Formula & Space group & Method & Remark & Excess enthalpy over a mechanical mixture of P3m1 B$_2$NP and P3m1 B$_2$NAs [meV atom⁻¹] \\
\hline
B$_6$N$_3$AsP$_2$ & #157 & MS2 & doubtful: it includes the strain energy of another functional's geometry & -1.503 \\